DFT-r2SCAN predicts that YMg2Au2Zn2 (R-3m) has a field gradient Vzz (Zn) of 9.88 ×10²¹ V/m², a field gradient's asymmetry (Zn) of 0.00, a quadrupole coupling size (Zn) of 29.1 MHz and a highest NQR line (Zn) of 8.74 MHz.

r²SCAN+rVV10 gives O$_{2}$Rb$_{2}$S$_{2}$U (C2/m, monoclinic) an elastic constant (C46) of 5.6 GPa.

r²SCAN+rVV10 gives K2BiScSe4 (P2/m) an electrons per atom (filled shells, Se 4p) of 4.9 and a band centre from the valence band top (filled shells, Se 4p) of -1.89 eV.

DFT-r2SCAN gives SrCu3S3 (R-3) a reflectance (450 nm) of 19 %, a reflectance (550 nm) of 14 %, a reflectance (633 nm) of 14 % and a reflectance (650 nm) of 13 %.

DFT-r2SCAN gives Cu$_{3}$Pt$_{5}$ (Cmmm, orthorhombic) an electrons per atom (filled shells, Pt 5d) of 9.0, a band centre from the Fermi level (filled shells, Pt 5d) of -3.28 eV, an electrons per atom (filled shells, Cu 3d) of 9.7 and a band centre from the Fermi level (filled shells, Cu 3d) of -2.40 eV.

r²SCAN+U predicts that CaCu3Fe2Sb2O12 (Pn-3) has a shear modulus of 103 GPa, a Young's modulus of 263 GPa, a Poisson ratio of 0.28, a density of 6.11 g/cm³, a hydrostatic bulk modulus of 203 GPa and a universal anisotropy index of 0.04.

DFT-r2SCAN gives double perovskite Ba$_{2}$O$_{6}$SbSc an electrons per atom (filled shells, Ba 5p) of 5.9, a band centre from the valence band top (filled shells, Ba 5p) of -10.25 eV, an electrons per atom (filled shells, Sc 3d) of 1.3, a band centre from the valence band top (filled shells, Sc 3d) of -2.51 eV, an electrons per atom (filled shells, Sb 5s) of 0.7 and a band centre from the valence band top (filled shells, Sb 5s) of -7.52 eV.

DFT-r2SCAN gives AsKRh$_{2}$Sb (I4mm, tetragonal) a quadrupole coupling size (As) of 31.5 MHz and a highest NQR line (As) of 15.7 MHz.